Computed values

r²SCAN gives As3Au6Cs2Rb4Sb (Pm) an average electron effective mass of 0.29 m_0.
HSE06+D3(BJ) gives a 2D form of Mo2S5TeW (Cm) (2 layers) an average electron effective mass of 0.43 m_0.
r²SCAN gives CuCdAlS3 (Cm) an average electron effective mass of 0.21 m_0.
r²SCAN gives Al2AsGa2Sb3 (Cm) an average electron effective mass of 0.08 m_0.
GGA-PBEsol predicts that Hg2Mg2Zn2SSe5 (Cm) has an average electron effective mass of 0.09 m_0.
r²SCAN gives Ge4Se4SnTe (R3m) (remark: doubtful: the gap is so narrow that the bands may be inverted) an average electron effective mass of 0.24 m_0.
r²SCAN gives ClO3ScSr2 (P4/nmm) an average electron effective mass of 0.52 m_0.
BEEF-vdW predicts that SeSr6Te5 (C2/m) (remark: doubtful) has an average electron effective mass of 0.38 m_0.
rVV10 gives a 2D form of BaBi2F12 (P-1) (1 layer) an average electron effective mass of 1.22 m_0.
GGA-PBEsol predicts that Cs2CaZn2Se4 (C2/m) has an average electron effective mass of 0.22 m_0.
PBEsol+D3 gives Na5HCl4 (R-3m) an average electron effective mass of 0.39 m_0.
HSE gives CsIBrF (I4/mmm) an average electron effective mass of 0.42 m_0.
GGA-PBEsol predicts that Ag4Zn4AlGa3Te12 (P1) (remark: doubtful: the gap is so narrow that the bands may be inverted) has an average electron effective mass of 0.05 m_0.
vdW-DF gives CdMgO8Si2Zn2 (Pm) an average electron effective mass of 0.33 m_0.
GGA-PBEsol gives AlAs2Ga2P (Imm2) (remark: doubtful) an average electron effective mass of 0.08 m_0.
HLE17 predicts that Cd2HfO6Ti (R3) (remark: doubtful) has an average electron effective mass of 4.77 m_0.
r²SCAN gives YScGa2O6 (P-3) an average electron effective mass of 0.41 m_0.
GGA-PBEsol predicts that Al2As4GaIn2Sb (Imm2) has an average electron effective mass of 0.04 m_0.
LMBJ gives Ca3Ge2S8Sr (C2) an average electron effective mass of 0.66 m_0.
r²SCAN predicts that scandium disilicate (Sc2Si2O7) (P21/c) (remark: doubtful) has an average electron effective mass of 3.38 m_0.
HSE predicts that Au5Cs4K (P4/mmm) has an average electron effective mass of 0.27 m_0.
r²SCAN+D3(BJ) gives NbSe2Br2 (C2/m) (remark: doubtful) an average electron effective mass of 0.74 m_0.
r²SCAN gives ZrHf2Se6 (P-31m) an average electron effective mass of 0.50 m_0.
rev-vdW-DF2 predicts that a sheet of Ga4Se3S (Cm) (2 layers) has an average electron effective mass of 0.16 m_0.